DFT results

We ran PBEsol on the (10-10) surface of TaMoN2 (space group P-3m1) (7.5 Å film) and found that its surface energy γ is 2.4 J/m2.